We ran r2SCAN+rVV10 on r2SCAN geometries on interstitial Sr in amorphous SiO$_{2}$ (q = +2, midgap Fermi level, mean over the most stable site in each supercell) (remark: not checked against measurements; a learned potential made the glass) and found that its dissolution energy relative to bulk Sr is -2.79 eV and its solution energy (atomic Sr reference) is -4.77 eV.
When Cl at a vacancy trap on the Si sublattice of Ru1 Si1 (space group Pm$\bar{3}$m) (Cl coordination: 8 Ru + 6 Si, vacancy E$_{f}$ included, Cl ref.: HCl with H$_{2}$ evolved, Si ref.: pure element) is calculated with RPBE on rescaled r2SCAN geometries (remark: not checked against measurements), the dissolution energy neglecting zero-point vibrations is 5.08 eV and the E$_{sol}$ incl. r2SCAN ZPE is 5.07 eV.
When one Ne atom in B- and P-doped silica glass with B:P:Si = 3:2:14 (simulated as Si$_{28}$B$_{6}$P$_{4}$O$_{75}$) (energetically preferred site in one glass model, centered 2.83 Å from the nearest atom of the unperturbed network, closest approach Ne–O at 2.86 Å) is calculated with r2SCAN on r2SCAN+rVV10 geometries (remark: not checked against measurements; the glass is a bond-switching model), the solution energy E$_{sol}$ (gas-phase reference, negative = bound) is -0.06 eV.
When one NH3 molecule in organosilicate glass (SiCOH) with one methyl group to each Si (modelled as Si22C22O33H66) (at one cell's lowest site, centred 2.46 Å from the nearest atom of the undisturbed glass, closest contact H to O 2.27 Å) is calculated with r2SCAN+rVV10 (remark: not checked against measurements; the glass is a bond-switching model), the solution energy E$_{sol}$ (gas-phase reference, negative = bound) is -0.38 eV and the ΔZPE of dissolution is 0.05 eV.
When Zr-site Ni in N1 Zr1 (space group Fm$\bar{3}$m) (element-rich limits at μ$_{i}$ = μ$_{i}$(pure element) or where a vacancy formation energy reaches zero, other compounds neglected) is calculated with PBEsol on r2SCAN geometries (remark: not checked against measurements), the dissolution energy of Ni from bulk Ni (Zr-rich) is 3.65 eV and the dissolution energy of Ni from bulk Ni (N-rich) is 0.68 eV.
When the Cu interstitial in C2 Si1 Ti3 (space group P6$_{3}$/mmc) is calculated with RPBE on r2SCAN geometries (remark: not checked against measurements), the dissolution energy of Cu, referenced to bulk Cu is 0.78 eV.
When a Cu substitutional in Os (space group P6$_{3}$/mmc) is calculated with RPBE on r2SCAN geometries (remark: not checked against measurements), the dissolution energy of Cu, referenced to bulk Cu is 1.35 eV.
We ran DD-PBE0 on r2SCAN geometries on a single Al impurity atom in a bond-switched amorphous SiO$_{2}$ network at ordinary density (q = +2, midgap Fermi level, mean over the most stable site in each supercell) (remark: not checked against measurements; the glass is a bond-switching model) and found that its solution energy (atomic Al reference) is -1.95 eV.
We ran rev-vdW-DF2 on r2SCAN+rVV10 geometries on one Ne atom in HfO$_{2}$ (amorphous) (energetically preferred site in one glass model, centered 2.54 Å from the nearest atom of the unperturbed network, closest approach Ne–O at 2.60 Å) (remark: not checked against measurements; a learned potential made the glass) and found that its solution energy E$_{sol}$ (gas-phase reference, negative = bound) is 0.22 eV.
We ran rev-vdW-DF2 on r2SCAN+rVV10 geometries on one Ne atom in Si$_{30}$C$_{10}$O$_{55}$H$_{30}$ model of organosilicate glass (SiCOH) with a methyl-to-silicon ratio of 1:3 (energetically preferred site in one glass model, centered 2.41 Å from the nearest atom of the unperturbed network, closest approach Ne–H at 2.53 Å) (remark: not checked against measurements; the glass is a bond-switching model) and found that its solution energy E$_{sol}$ (gas-phase reference, negative = bound) is -0.09 eV.
We ran RPBE on r2SCAN geometries on N-site Sn in N1 Ti2 (space group P4$_{2}$/mnm) (element-rich limits at μ$_{i}$ = μ$_{i}$(pure element) or where a vacancy formation energy reaches zero, other compounds neglected) (remark: not checked against measurements) and found that its dissolution energy of Sn from bulk Sn (Ti-rich) is 5.15 eV and its dissolution energy of Sn from bulk Sn (N-rich) is 8.70 eV.
We ran r2SCAN+rVV10 on rescaled r2SCAN geometries on H at a vacancy trap on the Nb sublattice of C1 Nb1 (space group Fm$\bar{3}$m) (H neighboring 1 C, incl. Nb vacancy formation, μ_H from H$_{2}$(g), μ_Nb from pure Nb) (remark: not checked against measurements; the defect's cell may have distorted, which slightly raises its energy) and found that its dissolution energy neglecting zero-point vibrations is 4.71 eV and its E$_{sol}$ incl. r2SCAN ZPE is 4.82 eV.
We ran r2SCAN on interstitial Zn in amorphous Si$_{4}$O$_{5}$N$_{2}$ (charge 0 e, most stable site in each amorphous cell, cell-averaged) (remark: not checked against measurements; a learned potential made the glass) and found that its dissolution energy relative to bulk Zn is 0.59 eV and its solution energy (atomic Zn reference) is -0.89 eV.
When the N interstitial in Al1 Ru1 (space group Pm$\bar{3}$m) (ground-state configuration, N adjacent to 2 Al and 4 Ru, N$_{2}$ gas as the N reservoir) is calculated with PBEsol on rescaled r2SCAN geometries (remark: not checked against measurements), the dissolution energy neglecting zero-point vibrations is 0.39 eV and the E$_{sol}$ incl. r2SCAN ZPE is 0.42 eV.
We ran r2SCAN+rVV10 on one triplet O2 molecule in amorphous SiCN:H dielectric whose H atomic fraction is 21% (represented by Si$_{46}$N$_{32}$C$_{26}$H$_{28}$) (energetically preferred site in one glass model, centered 2.15 Å from the nearest atom of the unperturbed network, closest approach O–H at 2.10 Å) (remark: not checked against measurements; the glass is a bond-switching model; the search can miss sites where the gas takes an electron or reacts; for the intact gas, which may also react with the glass) and found that its solution energy E$_{sol}$ (gas-phase reference, negative = bound) is -0.08 eV and its ΔZPE of dissolution is 0.03 eV.
We ran r2SCAN+rVV10 on one triplet O2 molecule in amorphous SiBCN with 8% H (modelled as Si28B24N54C8H10) (at one cell's lowest site, centred 3 Å from the nearest atom of the undisturbed glass, closest contact O to H 2.60 Å) (remark: not checked against measurements; the glass is a bond-switching model; the search can miss sites where the gas takes an electron or reacts) and found that its solution energy E$_{sol}$ (gas-phase reference, negative = bound) is -0.38 eV and its ΔZPE of dissolution is 0.02 eV.